r2SCAN gives the (101) surface of Ru₂IrSi₃ [P4/mmm, tetragonal] (5.6 Å thick film) an electron work function of 4.45 eV.
r2SCAN gives the (101) surface of BaYCo₄P₄ [P4/mmm, tetragonal] (14.1 Å thick film) a theoretical VBM–CBM gap of 0.00 eV.
MACE-MPA-0 (machine-learned potential) gives a neutral Si-on-Ge antisite (14-fold site) in Ta2WGe3Si3 [C2] (27-atom cell, from the pure elements) an energy of formation of -0.49 eV.
r2SCAN gives Pb substituting for Ba in Ba2MnO4 [I4/mmm] (1 in 10) (remark: not the ground state) a unit cell dimension a of 3.921 Å, a lattice parameter c of 13.26 Å, an average bond length at the dopant site (9 nearest neighbors) of 2.705 Å and a ΔV_atom/V_atom of -0.457 %.